formula	space group	system	theory	result
W2O3S3	Cmm2	+1% [010] uniaxial strain	PBE+D3(BJ)	strain energy per atom 0.275 meV per atom; σ_uniaxial (tensile > 0) 0.472 GPa
InGaAsBi	Pmm2	biaxial ε∥ = +2.4%, (100) plane	PET-MAD-S 1.6 (machine-learned potential)	strain energy per atom 8.230 meV per atom; mean in-plane stress σ∥ (positive = tensile) 1.786 GPa
MgCoGeO4	Imma	+0.5% biaxial strain in the (010) plane	rigid-ion Morse (force field)	strain energy per atom 0.478 meV per atom; mean in-plane stress σ∥ (positive = tensile) 1.457 GPa
HfTi2VO8	Cm	+3% biaxial strain in (001), no Poisson relaxation	SevenNet-0+D3(BJ) (machine-learned potential)	strain energy per atom 23.29 meV per atom; mean in-plane stress σ∥ (positive = tensile) 9.052 GPa